First-principles data

HSE06-D3(BJ)//r2SCAN+rVV10 predicts that the reaction SiHCl3(g) → SiHCl2* + Cl* (dissociative adsorption; the two halves go to the two atoms of one dimer) at whichever two nearby dimer atoms give the lowest path (bare Si and bare Si) on clean Si(001)-2x1 with its in-plane lattice constant changed by +1.5% (cell cross-section 2.44 nm² parallel to the surface) (remark: r2SCAN+rVV10 missed its lab check on barriers; a barrierless path may exist) has an Ea (relative to the adsorbed state) of 0.08 eV, a ΔETS with reactants at infinite separation as reference of -0.44 eV, an activation energy for the back reaction of 2.22 eV and a ΔE‡_overall, largest rise from any state to a subsequent one of 0.08 eV. ωB97M-V//r2SCAN+rVV10 gives the etch step (*O)2SiF2 + HF(g) + HF(g) → (*O)SiF3 + *OH + HF(g) (HF breaking the Si-O back bond, with a second HF as the proton's relay) on amorphous SiO2 with 4.1 OH per nm² (at a site where one Si atom starts bonded to F at 1.58, F at 1.58, O at 1.59, O at 1.61 Å, 1.45 nm² cell) (remark: r2SCAN+rVV10 missed its lab check on barriers; one patch of a glass that a learned potential made; one site of one small amorphous model; the reference surface relaxed to a lower form; the surface is metastable, as it has a lower form) an activation energy Ea, referenced to the adsorbed state of 0.94 eV, a saddle-point energy relative to the separated reactants of -0.06 eV and a reverse barrier from the adsorbed products of 0.87 eV.